Calculated properties

| Compound | Symmetry | System | Method | Remark | Result | measured |
|---|---|---|---|---|---|---|
| V12SnGeSi2 | Fm-3 | - | PBEsol | - | mean atomic volume 13.3 Å³/atom | - |
| Ge2SiC | P-4m2 | neutral Ge vacancy, 32-atom supercell, elemental reference states | AM05 | doubtful: it includes the strain energy of another functional's geometry | energy of formation 1.56 eV | - |
| ordered Ge0.5Si0.5O2(110) surface | C2221 | 5.1-Å-thick slab | PBE+D3(BJ) | - | electron affinity (EA) 4.19 eV | - |
| TiNbP2 | Imm2 | - | MACE-MPA-0 (machine-learned potential) | - | Voigt–Reuss–Hill shear modulus 100.1 GPa; aggregate Young's modulus Y (VRH) 252.7 GPa; Poisson's ratio (Voigt–Reuss–Hill average) 0.263; longitudinal sound velocity vl (polycrystalline) 7.509 km s⁻¹; aggregate shear-wave velocity VS 4.261 km s⁻¹; ΘD (elastic) 568.5 K | - |
| BaSrNb2O6 | I4/mmm | - | LDA | - | lattice parameter a 5.674 Å; c 8.036 Å | - |
| chalcopyrite AgGaSe2 | I-42d | - | PBE | - | E_form -0.45 eV/atom | formation enthalpy -239.4 kJ/mol (298 K, EMF) |
| TiSn2Se6 | C2/m | - | PBE+D3(BJ) | - | mean atomic volume 24.0 Å³/atom | - |
| PdNiSi2(010) surface | Pmc21 | 11.7-Å-thick slab | PBE | - | density of states N(E) averaged over approximately EF ± 0.2 eV 0.454 states/eV per atom | - |
| Ruddlesden-Popper Ba2PbO4 | I4/mmm | (001) surface, 6.6 Å film | PBEsol | - | electron affinity (EA) 2.20 eV | - |
| Be3ZnO4(110) surface | Amm2 | 5.1-Å-thick slab | PBE | doubtful: it includes the strain energy of another functional's geometry | surface energy per unit area 1.49 J m⁻² | - |
| MgZnSiO4 | Imma | - | PBE | - | directional harmonic mean hole mass ⟨1/mh*⟩⁻¹ 1.163 m0 | - |
| MgAgAs-type TiPtGe(110) surface | - | 10.5-Å-thick slab | PBEsol | - | electron affinity (EA) 4.23 eV | - |
| GeSb2Se2Te2 | R3m | neutral Se vacancy (6-fold site), supercell of 28 atoms | optB86b-vdW | - | calculated electronic gap between occupied and empty levels 0.058 eV | - |
| Hg2GeO4 | Fddd | sheet, 2 layers | HSE06@PBE | - | ionization energy 7.97 eV | - |
| GaAl2P2As | Imm2 | (010) surface, 7.8 Å film | HSE06@PBE | - | ionization energy 5.89 eV | - |
| VNbO4 | Imm2 | - | PBE | - | lattice parameter a 4.001 Å; unit cell dimension b 6.212 Å; c 8.721 Å; ρ_calc 3.184 g/cm3; mean nearest-neighbour (NN) spacing 1.877 Å; minimum interatomic distance 1.843 Å | - |
| stannous oxide (SnO) | Pmn21 | two-dimensional (2D) nanosheet, 2-layer-thick film | LDA | - | ionization energy 5.39 eV | SnO (P4/nmm): ionisation energy 4.65 eV (film, p-type, measured in air, photoelectron spectroscopy in air) |
| HfVO4(100) surface | Cmmm | 6.5-Å-thick slab | MACE-MPA-0 (machine-learned potential) | - | surface energy per unit area 0.30 J m⁻² | - |
| Si2CGe | Pmm2 | substitutional Sb impurity at the Si site (next to 2 Ge and 2 Si), substitution level 1/16 | GFN1-xTB (tight binding) | - | density of states N(E) averaged over approximately EF ± 0.4 eV 0.140 states/eV per atom | - |
| nickel monoaluminide (NiAl) | - | (11-20) slab, film thickness ~8 Å, {110}-oriented with respect to the parent cubic axes, Ga in place of the outermost Al | r2SCAN | - | work function 4.52 eV | - |
| Zr2ScRu3P3 | Amm2 | - | WC | doubtful: it includes the strain energy of another functional's geometry | energy relative to the composition-weighted average of ScRuP and ZrRuP in their P-62m forms 6.642 meV atom⁻¹ | - |
| SnWS2Se2 | P-6m2 | - | PBE | - | density of states N(E) averaged over approximately EF ± 0.4 eV 0.398 states/eV per atom | - |
| spinel zinc indate | Fd-3m | neutral In vacancy, 28-atom supercell, elemental reference states | PBEsol | - | energy of formation 8.13 eV | - |
| Sn2GeSiO8 | Pmmm | - | MACE-MPA-0 (machine-learned potential) | - | E_form -1.90 eV/atom | - |
| ordered Sc0.6In0.4N(100) surface | C2/m | 13.8-Å-thick slab | PBE | doubtful: it includes the strain energy of another functional's geometry | surface energy per unit area 2.19 J m⁻² | - |
| Sc2InAl3N6 | P3m1 | - | PBE | - | ρ_calc 3.996 g/cm3; mean nearest-neighbour (NN) spacing 1.978 Å; lattice parameter a 3.333 Å; c 15.97 Å; average distance from In to its 4 nearest neighbors 2.134 Å; average distance from Sc to its 4 nearest neighbors 2.068 Å | - |
| Ga2AlAs3 | Imm2 | neutral Al-on-Ga antisite defect, 30-atom supercell, elemental reference states | r2SCAN | doubtful: it includes the strain energy of another functional's geometry | energy of formation -0.35 eV | - |
| beta-silicon nitride | P63/m | substitutional Sb impurity at the Si site, substitution level 1/12 | PW91 | doubtful: it includes the strain energy of another functional's geometry | ΔE_sub 6.87 eV | - |
| MoSTe | P-3m1 | substitutional I impurity at the Te site, (0001) biaxial strain ε∥ = -0.8% (ordered-cell indexing), 12.5% I | PBE+D3(BJ) | - | lattice parameter a 3.292 Å; c 12.97 Å; volume change per atom 0.224 % | - |
| ordered ZnS0.5Te0.5 | R3m | - | r2SCAN | - | lattice parameter a 4.074 Å; c 19.98 Å | - |
| MoPb2 | P6422 | - | EAM (force field) | - | lowest Γ-point phonon frequency excluding acoustic modes (imaginary reported as negative) -37.10 cm^-1 | - |
| manganese thiochromite (MnCr2S4) | I41/amd | - | PBE | - | lattice parameter a 7.102 Å; c 10.04 Å | - |